First-principles data

r²SCAN predicts that orthorhombic SiO₂ (Cmcm) (+1% biaxial strain in the (100) plane) has a strain energy of 1.058 meV atom⁻¹ and a mean in-plane normal stress in the tension-positive convention of 0.742 GPa.
GGA-PBE gives trigonal Ga₄In₂As₅Sb (P3m1) (+2% uniaxial strain along [11-20], other dimensions held) a strain energy of 3.129 meV atom⁻¹ and a uniaxial stress σ (positive in tension) of 1.783 GPa.
Stillinger-Weber (force field) predicts that trigonal ordered Cd₀.₃₇₅Zn₀.₆₂₅S (P3m1) (+1% uniaxial strain along [1-100]) has a strain energy of 0.727 meV atom⁻¹ and a uniaxial stress σ (positive in tension) of 1.095 GPa.
EAM (force field) gives tetragonal Ni₂Fe₃ (P4/mmm) (-1% biaxial strain in the (001) plane) (remark: doubtful: it relaxed to a cell whose proportions differ from the given one's by over 8%) a strain energy of 0.736 meV atom⁻¹ and a mean in-plane normal stress in the tension-positive convention of -1.133 GPa.
r²SCAN predicts that a sheet of ZrCl (+1.6% biaxial strain in its plane) has a strain energy of 4.831 meV atom⁻¹ and an average in-plane stress σ_2D (+ tensile, − compressive) of 2.113 N/m.
rigid-ion Morse (force field) gives orthorhombic Zn₂MgO₃ (Cmc2₁) (-3% uniaxial strain along [010]) a strain energy of 3.117 meV atom⁻¹ and a uniaxial stress σ (positive in tension) of -2.728 GPa.
PBE+D3(BJ) gives W4S7Te (P3m1) (+1.5% uniaxial strain along [11-20]) a strain energy of 2.719 meV atom⁻¹ and a uniaxial stress σ (positive in tension) of 3.233 GPa.
PET-OMat-S (machine-learned potential) gives orthorhombic MnSiN₂ (Pna2₁) (+1% biaxial strain in the (010) plane) a strain energy of 2.069 meV atom⁻¹ and a mean in-plane normal stress in the tension-positive convention of 3.041 GPa.
PET-OMat-S (machine-learned potential) gives trigonal Si₆CGe₅ (P3m1) (+1.6% biaxial strain in the (0001) plane) a strain energy of 5.413 meV atom⁻¹ and a mean in-plane normal stress in the tension-positive convention of 2.686 GPa.
PET-MAD-S 1.6 (machine-learned potential) predicts that monoclinic ordered Cs₀.₅Rb₀.₅I₄ (Pc) (+1% biaxial strain in the (001) plane) has a strain energy of 0.413 meV atom⁻¹ and a mean in-plane normal stress in the tension-positive convention of 0.135 GPa.
PET-MAD-S 1.6 (machine-learned potential) gives orthorhombic Nb₂ZrHfO₈ (Pmm2) (+0.5% biaxial strain in the (001) plane) a strain energy of 0.961 meV atom⁻¹ and a mean in-plane normal stress in the tension-positive convention of 2.833 GPa.
EAM (force field) predicts that tetragonal Ni₃Pt₃Fe₂ (P4̄m2) (-3% biaxial strain in the (001) plane) has a strain energy of 11.28 meV atom⁻¹ and a mean in-plane normal stress in the tension-positive convention of -5.288 GPa.